Simulation summary

a single interstitial Rh atom in a-W39Si23N38 (starting positions at the largest voids, after relaxation, mean over sites) was studied in r2SCAN meta-GGA (remark: not checked against measurements; a learned potential made the glass; the glass settled further at some sites), where its solution energy (against bulk Rh) equals -0.24 eV.

Interstitial Br in W in Im-3m (most stable site, Br next to 5 W, host W displaced off the lattice sites, Br taken from Br2 gas) was studied in RPBE on rescaled r2SCAN geometries (remark: not checked against measurements; the small cell strains the interstitial, raising its energy), where its solution energy (without zero-point energy) equals 11.14 eV and its solution energy (with zero-point energy from r2SCAN) equals 11.18 eV.

Within r2SCAN+rVV10 on r2SCAN geometries, an interstitial In in p-OSG (SiCOH), CH3/Si = 2/3 (charge state 0, averaged over the lowest-energy site in each cell) (remark: not checked against measurements; the glass is a bond-switching model) is found to have a solution energy (against bulk In) of 2.00 eV and a solution energy (against a free In atom) of -0.64 eV.

Within PBEsol on rescaled r2SCAN geometries, H trapped at a vacancy in Re in P63/mmc (H next to 3 Re, including the vacancy's formation, H taken from H2 gas) (remark: not checked against measurements) is found to have a solution energy (without zero-point energy) of 3.02 eV and a solution energy (with zero-point energy from r2SCAN) of 3.09 eV.

Within DD-PBE0 on r2SCAN geometries, Cu_i in a-C:H with 36 at.% H (net charge -1, Fermi energy at midgap, cell average over ground-state sites) (remark: not checked against measurements; the glass is a bond-switching model; the glass settled further in some cells) is found to have a solution energy (against a free Cu atom) of -0.22 eV.

Within PBEsol on r2SCAN geometries, a-SiOₓ, x = 1.75, with a single Al interstitial (net charge +3, Fermi energy at midgap, cell average over ground-state sites) (remark: not checked against measurements; the glass is a bond-switching model) is found to have a solution energy (against bulk Al) of 5.88 eV and a solution energy (against a free Al atom) of 2.07 eV.

Within r2SCAN meta-GGA, Ir_i in CDO (SiCOH), CH3/Si = 2/3 (charge state 0, averaged over the lowest-energy site in each cell) (remark: not checked against measurements; the glass is a bond-switching model) is found to have a solution energy (against bulk Ir) of 3.95 eV and a solution energy (against a free Ir atom) of -3.15 eV.

A N_i center in Ir in Fm-3m, No. 225 (ground-state site, N–Ir coordination number 4, nitrogen uptake from NH3 with H2 evolution) was studied in r2SCAN meta-GGA (remark: this method missed its lab check on heats of solution), where its solution energy (without zero-point energy) equals 3.94 eV and its solution energy (with zero-point energy) equals 3.56 eV.

One Ne atom in Al2O3 in the amorphous state (site of lowest insertion energy in one supercell, nearest atom of the unperturbed glass 2.58 Å from its center, tightest contact Ne–O 2.65 Å) was studied in r2SCAN+rVV10 (remark: not checked against measurements; a learned potential made the glass), where its solution energy (from the free gas, negative if bound) equals 0.00 eV and its zero-point correction to the solution energy equals 0.03 eV.

a single interstitial Mo atom in a-Ru50Zr50 (starting positions at the largest voids, after relaxation, mean over sites) was studied in RPBE on r2SCAN geometries (remark: not checked against measurements; a learned potential made the glass), where its solution energy (against bulk Mo) equals 0.93 eV.

Within RPBE on r2SCAN geometries, a single interstitial Ta atom in a-WSi2 (starting positions at the largest voids, after relaxation, mean over sites) (remark: not checked against measurements; a learned potential made the glass) is found to have a solution energy (against bulk Ta) of -0.45 eV.

Within PBEsol on rescaled r2SCAN geometries, I trapped at a vacancy of Al in CuAl2 in I4/mcm (I next to 4 Cu and 11 Al, including the vacancy's formation, I taken from HI with release of H2, removed Al referred to the pure element) (remark: not checked against measurements) is found to have a solution energy (without zero-point energy) of 2.11 eV and a solution energy (with zero-point energy from r2SCAN) of 2.12 eV.